DFT results

Q: What does DFT-HSE06 give for Se incorporated on the O sublattice (Se_{O}) in low quartz (silica) (charge +1, spin 1/2, about C1 symmetry, nucleus: O with 2 Si at 1.59 to 1.64 Å, 3.0 Å from the atom with the most spin)?
A: The principal ¹⁷O hyperfine value (smallest in size) is 2.13 MHz, the principal ¹⁷O hyperfine value (middle in size) is 2.33 MHz, the principal ¹⁷O hyperfine value (largest in size) is -9.19 MHz and the core-polarization part of the isotropic ¹⁷O hyperfine coupling is 2.92 MHz.